Simulation summary

Calculations on the recoil ejection of Al(OH) from the surface of hydroxylated α-Al2O3(1-102), with 4.1 terminal OH and 4.1 bridging OH per nm² (kick along the outward normal to the group Al(OH) as a whole, which has 5 Al-O bonds to the surface and whose Al lies 2.26 Å below the highest atom, 1.22 nm² cell at 0 K) with DFT-r2SCAN yield a mean aluminum-oxygen bond length to the surface before the kick of 1.97 Å, an Al-O bond distance internal to the group, pre-kick of 1.79 Å, an O-H bond distance internal to the group, pre-kick of 0.96 Å, a summed Bader atomic charges of the moiety before the momentum kick of 1.71 e, a q(Al) of the kicked atom (Bader partitioning, before recoil) of 2.52 e and a pre-recoil average Bader net charge of the oxygen atoms bonded to it of -1.64 e.